Calculations on an O atom (bonded to 1 In, 1 Ga and 1 Zn; 3.41 Å from the defect) at an O vacancy (charge 0; the missing O was bonded to 1 In, 1 Ga and 1 Zn; nearest metals Zn at 1.7 Å, Ga at 1.7 Å, In at 2.5 Å, Ga at 2.6 Å and In at 2.9 Å) in am-InGaZnO₄ with r²SCAN (remark: not checked against measurements; a learned potential made the glass; includes a lasting rearrangement of the glass; with the core hole its sign may differ) yield an initial-state contribution to the O 1s binding energy shift from the average over O atoms in the defect-free film of -0.60 eV and an O 1s BE shift (initial state only, same atom, defective minus pristine) of -0.32 eV.